Task: estimate the r2SCAN-D4//ωB97X-D3(BJ) result for the gas-phase dissociative ionization e⁻ + SiMe2(SMe) → SiMe2 + SMe⁺ (rearranged) + 2 e⁻ (remark: not checked against measurements).
Answer: thermochemical threshold energy at 0 K 10.92 eV

Task: estimate the r2SCAN-D4/SMD//B3LYP-D4 result for the aqueous-phase indium–arsenic bond oxidation of In(OH)2(H2O)-AsH2 (a model cluster for InAs) with H2O2 as the oxidizing agent and H3O⁺ present (stepwise oxidation mechanism, with 3 additional explicit waters, etchant as a preformed complex at 1 M) (remark: this method missed its lab check; the vibrations don't confirm a saddle; includes the metal's uptake of water; the metal may hold too few waters).
Answer: Gibbs energy of the third transition state relative to the separated reactants (In-As breaks, 25 °C) -303.2 kJ/mol

Q: What does PBEsol ΔSCF on HSE06 geometries give for an added Al atom (bonded to 5 O at 1.77 to 2.00 Å; 1.0 Å into the monoclinic HfO2 from the interface) at an O vacancy with 2 Al in place of 2 Hf beside it (charge +2; 1.2 Å into the monoclinic HfO2 from the interface) in a stack of monoclinic HfO2(001)/amorphous SiO2 stack (remark: atoms' shifts narrowly missed their lab check; one small model of the interface; atoms move off their sites)?
A: The core-level Al 2p binding energy (from the valence band maximum of monoclinic HfO2, calibrated to one measured line) is 73.73 eV.

Task: estimate the rev-vdW-DF2//r2SCAN+rVV10 result for the reaction O-H* + O-Pd(acac)* → (O)2Pd* + Hacac (later ligand exchange; following O-H* + Pd(acac)2 → O-Pd(acac)* + Hacac; the grafted Pd is bonded to one O and one OH of the surface) on SiO2 (amorphous, OH coverage 4.1 nm⁻²) (simulation cell of area 1.45 nm²) (remark: r2SCAN+rVV10 missed its lab check on barriers; may be largely strain; one patch of a glass that a learned potential made; the path ends above the lowest product, and the step's own rise may be far lower).
Answer: overall barrier (largest rise from any state to a later one, desorption included) 3.44 eV

Task: estimate the LAK on r2SCAN geometries result for an O atom (bonded to 2 In and 1 Ga; to 3 In and 1 Ga without the defect; 3.09 Å from the defect) at an O vacancy with one H 3.9 Å away (charge -1; as H on metal; the missing O was bonded to 1 In and 2 Ga; the metals nearest to the vacant site are In at 1.4 Å, Ga at 1.7 Å, Zn at 2.2 Å, Ga at 2.8 Å and Zn at 3.6 Å) in In-Ga-Zn oxide (amorphous, 1:2:1 metal atomic ratio) (remark: such values missed their lab check; a learned potential made the glass; metals trap two of the electrons, and in HSE06 such forms are almost never as stable as charge +1).
Answer: quadrupole coupling C_Q of ¹⁷O 3.27 MHz

Task: estimate the HISS result for zinc at a substitutional site paired with a silicon self-interstitial in silicon (Si) (spin state with total moment 0 μB for defect charge +2 and 1 μB for defect charge +1) (remark: it has rearranged away from the named sites; such values missed their lab check).
Answer: vertical emission energy if radiative (electron capture at charge +2) 0.88 eV, vertical photoionization energy (electron release from charge +1) 0.90 eV, vertical emission energy if radiative (hole capture at charge +1) 0.51 eV and vertical photoionization energy (hole release from charge +2) 0.54 eV

Task: estimate the RPBE//r2SCAN+rVV10 result for the initially bare rutile TiO2(110) surface at HBr coverage of 5.2 nm⁻² (cell area 1.15 nm²) (remark: a rebuilt layer, which a real surface needn't reach; sensitive to the slab's thickness).
Answer: shift of the vacuum level from the unmodified surface (against the potential deep in the slab) 0.59 eV

Q: What does r2SCAN give for Al solute in rhodium silicide (RhSi) (Pnma) (Δμi ≤ 0 and vacancy E_f ≥ 0 as the only bounds on the rich limits, no limits from other compounds) (remark: this method missed its lab check)?
A: The equilibrium activation energy of diffusion by Si vacancies, from its most stable site (Rh-rich) is 2.22 eV and the equilibrium activation energy of diffusion by Si vacancies, from its most stable site (Si-rich) is 4.03 eV.